crystal; symmetry; functional; result; lab value
C4H6BF4LiO2; P212121; r2SCAN+rVV10; "elastic tensor component C11 27.0 GPa; elastic tensor component C12 4.0 GPa; elastic tensor component C13 7.2 GPa; elastic tensor component C22 17.6 GPa; elastic tensor component C23 6.5 GPa; elastic tensor component C33 22.9 GPa"; -
Tl2RuBr6; C2/m; hybrid DFT (HSE06); calculated energy band gap 1.29 eV; -
AlCuGaMg₃Y₃; P6̄, no. 174; DFT (r2SCAN); "interband part of Im ε(ω) at a photon energy of 0.5 eV 66; interband part of Im ε(ω) at a photon energy of 0.75 eV 41; interband part of Im ε(ω) at a photon energy of 1 eV 37; interband part of Im ε(ω) at a photon energy of 1.25 eV 30; interband part of Im ε(ω) at a photon energy of 1.5 eV 27; interband part of Im ε(ω) at a photon energy of 2 eV 22"; -
Ca2Pt7Si12; P-3; DFT (r2SCAN); enthalpy of formation -0.56 eV per atom; -
AgP₂Y; P4/nmm, no. 129; DFT (r2SCAN); "volume-normalized absorption cross section of a small nanosphere in water (400–700 nm) 17 μm²/μm³; volume-normalized absorption cross section of a small nanosphere in water (700–1350 nm) 7.5 μm²/μm³"; -
MgO₆OsSr; P312, no. 149; DFT (r2SCAN); "mean Bader charge on strontium atoms 1.71 e; mean Bader charge on magnesium atoms 1.76 e; mean Bader charge on osmium atoms 3.00 e; mean Bader charge on oxygen atoms -1.08 e"; -
Ge₂IrSr; Cmcm, no. 63; DFT (r2SCAN); "mean Bader charge on strontium atoms 1.40 e; mean Bader charge on iridium atoms -1.20 e; mean Bader charge on germanium atoms -0.10 e"; -
C₂H₆N₆; P2₁/c, no. 14; r2SCAN+rVV10; "ΔE_hull 285 meV atom⁻¹; cohesive energy (E_coh) 4.11 eV per atom; volumetric mass density 1.66 g cm⁻³"; -
Cu₂NiRh; C2/m, no. 12; DFT (r2SCAN); magnetization M 0.21 μB per atom; -
Br₆PbPmTl; P3̄1c, no. 163; r2SCAN+rVV10; conduction-band effective mass 2.60 m_e; -
Rb2Zn3BeF12; R-3m; hybrid DFT (HSE06); calculated bandgap E_g for a single spin orientation 8.04 eV; -
Br₂Cl₄PuTl₂; C2/m, no. 12; r2SCAN+rVV10 shifted to the HSE06 gap; "calculated absorption onset relative to the band gap 0.10 eV; direct-transition absorption onset at α = 10 × 10⁴ cm⁻¹ 4.24 eV; α_dir(589 nm) 0.00 per μm; ideal PCE at 0.5 μm absorber thickness (direct transitions only) 12.3 %"; -
AsBaCaF; P4/nmm, no. 129; r2SCAN+rVV10 shifted to the HSE06 gap; "calculated absorption onset relative to the band gap 0.25 eV; direct-transition absorption onset at α = 10 × 10⁴ cm⁻¹ 2.76 eV; α_dir(589 nm) 0.00 per μm; ideal PCE at 0.5 μm absorber thickness (direct transitions only) 12.1 %"; -
AsCrRu; Pnma, no. 62; DFT (r2SCAN); enthalpy of formation -0.30 eV per atom; -
Hf₄MnSb₂; I4/mcm, no. 140; DFT (r2SCAN); "G 54.3 GPa; Young's modulus (Y) 135 GPa; Poisson's ratio 0.25; volumetric mass density 10.8 g cm⁻³; K 88.5 GPa; universal anisotropy index A^U 0.26"; -
zinc iron oxide (ZnFe₂O₄); P3m1, no. 156; hybrid DFT (HSE06); "magnitude of the largest Fe magnetic moment within atomic spheres 4.05 μ_B; magnitude of the largest O magnetic moment within atomic spheres 0.31 μ_B"; ZnFe2O4 (Fd-3m): ordered moment 4 μB (for Fe, 4.2 K)